GGA-PBEsol run on B2 AlPd (Pm-3m), (110) surface, 6.5 Å film finished: surface formation energy = 1.40 J/m2
SevenNet-l3i5 (machine-learned potential) run on HfZr2N3(001) (Immm), film thickness 19.4 Å finished: surface formation energy = 2.14 J/m2
WC run on BiCu (P63/mmc), (11-20) surface, 6.6 Å film finished: surface formation energy = 0.86 J/m2
DFT-LDA run on CuIn4(110) (Ccce), film thickness 11.0 Å (remark: doubtful: it includes the strain energy of another functional's geometry) finished: surface formation energy = 0.71 J/m2
PW91 run on α-quartz silica(0001) (P3221), film thickness 5.5 Å (remark: doubtful: it includes the strain energy of another functional's geometry) finished: surface formation energy = 2.24 J/m2; vs experimental value: SiO2 (quartz, P3121): mean surface energy 0.78 J/m² (powder)
GGA-PBE run on TaGa2Al (I-4m2), (100) surface, 7.6 Å film (remark: doubtful: it includes the strain energy of another functional's geometry) finished: surface formation energy = 1.72 J/m2
GGA-PBE run on FeCoB(010) (Ima2), film thickness 7.6 Å finished: surface formation energy = 3.09 J/m2
DFT-LDA run on WGe2 (I4/mmm), (110) surface, 14.0 Å film (remark: doubtful: it includes the strain energy of another functional's geometry) finished: surface formation energy = 2.04 J/m2
SevenNet-l3i5 (machine-learned potential) run on GaIn2NAs2 (I-4m2), (100) surface, 4.0 Å film finished: surface formation energy = 0.42 J/m2
GGA-PBEsol run on vanadium aluminum carbide MAX phase(11-20), film thickness 7.2 Å finished: surface formation energy = 3.17 J/m2
PET-OMat-S (machine-learned potential) run on Heusler LiIrGa2(110), film thickness 6.4 Å finished: surface formation energy = 0.89 J/m2
MEAM (force field) run on Ti (Fm-3m), (110) surface, 5.7 Å film finished: surface formation energy = 2.25 J/m2; vs experimental value: Ti (phase not stated): mean surface energy 1.69 J/m² (at the melting point)